DFT results

| crystal | space group | method | oxygen–germanium distance for the 2 closest germanium neighbors [Å] | harmonic oxygen–germanium stretch constant for the 2 closest germanium atoms [eV/Å²] | d(O–Ge) for the 3rd nearest Ge atom [Å] | O–Ge bond-stretching force constant k (3rd closest Ge atom) [eV/Å²] | shortest O–O distance from this O site [Å] | spring constant for stretching between oxygen and the closest other oxygen atom [eV/Å²] |
|---|---|---|---|---|---|---|---|---|
| rutile germanium dioxide | P4_2/mnm, no. 136 | DFT (PBEsol) | 1.90 | 8.0 | 1.93 | 5.4 | 2.44 | 6.6 |